B$_6$Fe$_2$U in Immm, C$_{\mathrm{B}}$ defect (3-fold site), on 1 of 18 sublattice sites by HSE06 -> density of electronic states g(E) within roughly 0.4 eV on either side of the Fermi level 0.220 states/eV per atom, spin polarization ratio near the Fermi energy -15.06 %, net spin magnetic moment per cell 13.78 Bohr magnetons, maximum local spin moment 1.653 Bohr magnetons
CaGa$_2$Pt (010) in Cmcm, film thickness 10.1 Å by HSE06 -> calculated bandgap 0.0 eV
ordered Mg$_{0.5}$Hg$_{0.5}$S (110) in Pmc2$_1$, film thickness 10.6 Å by PBEsol+D3 -> EA 4.5 eV
Al$_3$Pd$_4$Ti (11-20) in R-3m, film thickness 10.9 Å by r2SCAN+SOC (remark: doubtful: it includes the strain energy of another functional's geometry) -> surface energy σ 1.4 J/m2
Co3Al in Fm-3m, Fe substituting for Co (next to 4 Al and 4 Co), 1 in 24 by r²SCAN -> a-axis length 5.663 Å, mean distance between the dopant and its 8 nearest neighbours 2.457 Å, atomic volume change ΔΩ/Ω$_0$ 0.384 %
B4As3P in P-43m by r2SCANh -> median energy of optical excitations 6.586 eV
ThAsS in P4/nmm by HSE06 (remark: doubtful) -> density of electronic states g(E) within roughly 0.4 eV on either side of the Fermi level 0.294 states/eV per atom
NbPtSi$_2$ in P4/nmm by SOGGA -> density of electronic states g(E) within roughly 0.4 eV on either side of the Fermi level 0.442 states/eV per atom
O$_4$Sc$_2$Zn in R3m, Ti$_{\mathrm{Sc}}$ defect (4-fold site), on 1 of 8 sublattice sites by LDA+U -> net spin magnetic moment per cell 1 Bohr magnetons, maximum local spin moment 0.875 Bohr magnetons
IrLa$_3$O$_7$ in Cmcm, Rh$_{\mathrm{Ir}}$ defect, on 1 of 4 sublattice sites by SevenNet-0 (machine-learned potential) -> substitution energy E$_{sub}$ 0.3 eV
AlMn in Pm-3m, Be$_{\mathrm{Mn}}$ defect, Be doping level: 25% by vdW-DF-cx -> density of electronic states g(E) within roughly 0.4 eV on either side of the Fermi level 0.854 states/eV per atom, spin polarization ratio near the Fermi energy -54.67 %, net spin magnetic moment per cell 4.217 Bohr magnetons, maximum local spin moment 1.430 Bohr magnetons
CHfW in P31m, Nb$_{\mathrm{W}}$ defect, Nb doping level: 11.1% by r²SCAN -> a-axis length 5.422 Å, c 4.972 Å, mean distance between the dopant and its 3 nearest neighbours 2.183 Å, atomic volume change ΔΩ/Ω$_0$ 0.824 %